We ran PBE+D3 on GaBAsSb (R3m, no. 160) and found that its calculated bandgap energy is 0.72 eV.
When ordered Ge0.25Si0.75 (C2/m, no. 12) (4 GPa) is calculated with PET-OMat-S (machine-learned potential), the mean atomic volume is 20.2 Å^3/atom.
When cubic perovskite cesium germanium chloride is calculated with GGA-PBEsol, the calculated direct gap E_g,dir is 0.550 eV.
When ordered MoS0.25Te1.75 (P3m1, no. 156) is calculated with LDA (remark: doubtful: it includes the strain energy of another functional's geometry), the ΔH_f is -0.36 eV/atom.
When a sheet of CrTaSe4 (+0.8% uniaxial strain along a shortest lattice vector) is calculated with optB88-vdW, the work function Φ is 5.39 eV.
When CuInO2 (P4mm) is calculated with PBE+D3(BJ), the electronic density of states near the Fermi level (within about 0.2 eV) is 0.301 states/eV per atom and the average Fermi velocity is 5.553 10⁵ m/s.
We ran GGA-PBE on Ba2CaHf3O9 (Amm2, no. 38) (+1.2% [100] uniaxial strain) and found that its longest Ba bond length in the first coordination shell is 3.679 Å and its average transverse strain is -0.251 %.
We ran GGA-PBE on Sr2NbAuO6 (Fm-3m, no. 225) and found that its mean atomic volume is 14.1 Å^3/atom.
When In5GaTe2Se4 (P3m1) (+2.4% biaxial strain in the (0001) plane) is calculated with LDA (remark: doubtful: the gap is so narrow that the bands may be crossed or inverted), the calculated direct gap E_g,dir is 0.180 eV.
We ran PW91 on In2GeSiO7 (Cm) (+1% biaxial strain in the (010) plane) and found that its calculated bandgap energy is 2.38 eV.
We ran GGA-PBE on In2GaSb3 (I-4m2, no. 119) (+2% biaxial strain parallel to (001)) and found that its calculated bandgap energy is 0.00 eV.
When AgInSeS (I212121, no. 24) is calculated with vdW-DF-cx, the ΔH_f is -0.42 eV/atom.
When fcc platinum is calculated with GGA-PBEsol, the ρ_calc is 21.60 g/cm^3, the average nearest-neighbour interatomic distance is 2.768 Å, the a is 3.915 Å and the average Pt-site bond length (12 nearest neighbors) is 2.768 Å. Experiment gives it a density of 21450 kg/m³ (cubic, 293 K) and a = 3.92 Å (cubic).
When Hg5ZnP2BiAs (Amm2) is calculated with GGA-PBEsol, the ΔH_f is 0.17 eV/atom.
When CsSnIBr2 (P4/mmm, no. 123) (+1% [110] uniaxial strain) is calculated with r²SCAN, the a is 5.859 Å, the c-axis lattice parameter is 6.255 Å, the ρ_calc is 4.164 g/cm^3, the average nearest-neighbour interatomic distance is 3.205 Å, the smallest first-neighbour distance of tin is 2.929 Å and the longest Sn bond length in the first coordination shell is 3.128 Å.
When AuNiO2 (P63/mmc, no. 194) is calculated with LDA, the calculated bandgap energy is 0.00 eV.
When FeSi-type cobalt monosilicide is calculated with GGA-PBE, the mean atomic volume is 10.9 Å^3/atom.
When Sc2O2Se (I4/mmm, no. 139) is calculated with LDA, the mean atomic volume is 14.0 Å^3/atom.
We ran optB88-vdW on Ga2BiBr (P-6m2, no. 187) and found that its mean atomic volume is 32.1 Å^3/atom.
When IrPtO4 (Cmmm, no. 65) (+1% [100] uniaxial strain) is calculated with GGA-PBE, the a is 6.499 Å, the b lattice parameter is 6.470 Å, the c-axis lattice parameter is 3.201 Å, the ρ_calc is 11.13 g/cm^3, the average nearest-neighbour interatomic distance is 1.998 Å and the smallest first-neighbour distance of oxygen is 1.978 Å.
When MgSnO2 (P4mm) is calculated with PBE+D3(BJ), the ρ_calc is 4.251 g/cm^3, the average nearest-neighbour interatomic distance is 2.055 Å, the a is 3.865 Å, the c-axis lattice parameter is 4.577 Å and the average Mg-site bond length (4 nearest neighbors) is 2.001 Å.
When Zr2Ag (I4/mmm, no. 139) (+2% [100] uniaxial strain, lateral dimensions fixed) is calculated with MEAM (force field), the strain energy per atom is 3.323 meV per atom and the tension-positive uniaxial stress is 2.451 GPa.
When La2Ti2O5S (P4/mmm, no. 123) is calculated with MACE-MPA-0 (machine-learned potential), the mean atomic volume is 14.0 Å^3/atom.
When Ni4AuCuSn2 (R-3m, no. 166) is calculated with LDA, the mean atomic volume is 13.2 Å^3/atom.